Simulation summary

At the LAK on r²SCAN geometries level, a Zn atom (bonded to 4 O; 2.46 Å from the defect) at an O vacancy holding one H (charge +1; as H on metal; the missing O was bonded to 2 In and 2 Zn; nearest metals In at 1.9 Å, Zn at 2.5 Å, In at 2.6 Å, Zn at 3.0 Å and Zn at 3.4 Å) in amorphous In-Ga-Zn oxide (In:Ga:Zn = 1:1:2) (remark: such values missed their lab check; a learned potential made the glass) shows a C_Q(⁶⁷Zn) of 28.0 MHz.
According to HSE06 on r²SCAN geometries, a Zn atom (bonded to 4 O; 3.72 Å from the defect) at interstitial H (charge -1; as a hydroxyl; nearest metals In at 2.6 Å, In at 2.7 Å, In at 2.7 Å, Zn at 2.9 Å and Zn at 3.1 Å) in a-InZnO (In:Zn = 1:1) (remark: such values missed their lab check; a learned potential made the glass; metals trap two of the electrons, and in HSE06 such forms are almost never as stable as charge +1; includes a lasting rearrangement of the glass) has a C_Q(⁶⁷Zn) of 24.2 MHz.